Simulation summary

* initially bare α-MoO3(010), after adsorbing 7.0 HF per nm², removal of one surface atom as H2O(g), 1.29 nm² cell: rev-vdW-DF2//r2SCAN+rVV10 (remark: not checked against measurements; a rebuilt layer, which a real surface needn't reach; an upper bound; the slab may be too thin) E_removal (easiest site found, any ligands from the surface) 0.87 eV